Calculated properties

crystal & symmetry & case & functional & remark & result \\
\hline
rhombohedral In2CoNiSb2 & No. 160 & - & MACE-MPA-0 (machine-learned potential) & - & lowest optical-branch frequency at the BZ center (negative for an imaginary mode) 71.37 cm^-1 \\
hexagonal Ti4InO3 & No. 194 & - & MACE-MPA-0 (machine-learned potential) & - & lowest optical-branch frequency at the BZ center (negative for an imaginary mode) 43.97 cm^-1 \\
tetragonal Ni6RhCo & No. 123 & - & MACE-MPA-0 (machine-learned potential) & - & lowest optical-branch frequency at the BZ center (negative for an imaginary mode) 126.5 cm^-1 \\
tetragonal SrPtSi3 & No. 107 & - & PBEsol & - & lowest optical-branch frequency at the BZ center (negative for an imaginary mode) 121.4 cm^-1 \\
monoclinic Mg2GeO4 (magnesium orthogermanate) & No. 12 & - & rigid-ion Morse (force field) & - & lowest optical-branch frequency at the BZ center (negative for an imaginary mode) 145.9 cm^-1 \\
orthorhombic PbGe2Si5 & No. 25 & - & GFN1-xTB (tight binding) & - & lowest optical-branch frequency at the BZ center (negative for an imaginary mode) 26.12 cm^-1 \\
orthorhombic CoCu4Al7 & No. 35 & - & MACE-MPA-0 (machine-learned potential) & - & lowest optical-branch frequency at the BZ center (negative for an imaginary mode) -68.67 cm^-1 \\
trigonal KOsAlH6 & No. 149 & - & MACE-MPA-0 (machine-learned potential) & - & lowest optical-branch frequency at the BZ center (negative for an imaginary mode) 50.50 cm^-1 \\
VNi5As & P4/mmm & - & PBEsol & - & lowest optical-branch frequency at the BZ center (negative for an imaginary mode) 151.0 cm^-1 \\
C34H42N6NiS4 & P-1 & at 0.5 GPa & rVV10 & doubtful: the cell isn't fully relaxed & lowest optical-branch frequency at the BZ center (negative for an imaginary mode) 37.62 cm^-1 \\
K2ZrTaN6 & Fm-3m & - & HSE06 & - & lowest optical-branch frequency at the BZ center (negative for an imaginary mode) 129.9 cm^-1 \\
monoclinic Si2HCl5 & No. 14 & external pressure of 0.5 GPa & r2SCAN+D3(BJ) & - & lowest optical-branch frequency at the BZ center (negative for an imaginary mode) 20.45 cm^-1 \\
monoclinic Mo2WIr3AlGe2 & No. 6 & - & SevenNet-0 (machine-learned potential) & - & lowest optical-branch frequency at the BZ center (negative for an imaginary mode) -36.34 cm^-1 \\
orthorhombic CdH2F4 & No. 70 & - & PET-MAD-S 1.6 (machine-learned potential) & - & lowest optical-branch frequency at the BZ center (negative for an imaginary mode) 33.21 cm^-1 \\
trigonal Ca3Mg2Au2P4 & No. 164 & - & MACE-MPA-0+D3(BJ) (machine-learned potential) & - & lowest optical-branch frequency at the BZ center (negative for an imaginary mode) 52.98 cm^-1 \\
RbYbS2 & P63/mmc & - & PBEsol & - & lowest optical-branch frequency at the BZ center (negative for an imaginary mode) 38.28 cm^-1; average electronic part of the relative permittivity 5.056; isotropically averaged refractive index n(λ → ∞) 2.249; extraordinary minus ordinary refractive index -0.222 \\
orthorhombic ordered Ba0.5Ca0.5TiO3 & No. 25 & at the lattice parameters of BaSrTi2O6 & PBEsol & - & lowest optical-branch frequency at the BZ center (negative for an imaginary mode) -72.38 cm^-1 \\
orthorhombic ordered Hf0.5Zr0.25Ti0.25N & No. 47 & - & HSE12s & - & lowest optical-branch frequency at the BZ center (negative for an imaginary mode) 109.3 cm^-1 \\
tetragonal Co2Pt4AuNi & No. 99 & - & EAM (force field) & - & lowest optical-branch frequency at the BZ center (negative for an imaginary mode) 41.82 cm^-1 \\
tetragonal PdInSn4 & No. 123 & - & PBEsol & - & lowest optical-branch frequency at the BZ center (negative for an imaginary mode) 40.07 cm^-1 \\
C8H6F3NO & P-1 & at 3 GPa & HSE06+D3(BJ) & - & lowest optical-branch frequency at the BZ center (negative for an imaginary mode) 55.23 cm^-1 \\
tetragonal RhAg3Pd2 & No. 123 & - & MACE-MPA-0 (machine-learned potential) & - & lowest optical-branch frequency at the BZ center (negative for an imaginary mode) 58.51 cm^-1 \\
TaMoCo3Ni3 & Amm2 & - & EAM (force field) & - & lowest optical-branch frequency at the BZ center (negative for an imaginary mode) 55.50 cm^-1 \\
rhombohedral LiNCO & No. 160 & - & optB88-vdW & - & lowest optical-branch frequency at the BZ center (negative for an imaginary mode) 76.59 cm^-1 \\